First-principles data

crystal & symmetry & system & functional & remark & bulk elastic modulus [GPa] \\
\hline
Fe$_3$GaCd$_2$ & No. 123 & - & LDA & doubtful: it relaxed to a cell whose proportions differ from the given one's by over 8% & 154 \\
Sc$_3$Hf$_2$TaCo$_6$ & No. 65 & - & PBEsol & - & 141 \\
Sn5Se6 & C2/m & - & MACE-MPA-0 (machine-learned potential) & - & 30 \\
Na$_4$HClBr$_2$ & No. 10 & - & PET-OMAD-S (machine-learned potential) & - & 22 \\
Ba$_2$NiZn$_3$Si$_2$ & No. 156 & - & MACE-MPA-0 (machine-learned potential) & - & 50 \\
Nb$_2$Ni & No. 69 & cell parameters taken from Nb$_2$Pd & HSE06 & - & 133 \\
Al$_2$B$_6$N$_5$P$_3$ & No. 156 & - & SevenNet-0 (machine-learned potential) & - & 222 \\
Ag$_5$Cu$_3$ & No. 107 & - & PBEsol & - & 133 \\